[a mean-field microkinetic model on r²SCAN+rVV10//rev-vdW-DF2 (worse than guessing on published processes)] thermal ALD of Rh on Rh(211) from [RhCl(CO)2]2, then H2, doses: 10 Pa for 2 s then 100 Pa for 10 s, with 5 s purges (remark: this model missed its lab check; every site acts as a step edge in the model; the model has no sink for the precursor's carbon, so any that stays limits growth; the slab's lower magnetic state isn't used; unlimited, CVD-like growth from an endless supply of gas): net growth per cycle (GPC) of Rh at 300 °C = 12 atoms/nm², net growth per cycle (GPC) of Rh at 400 °C = 360 atoms/nm²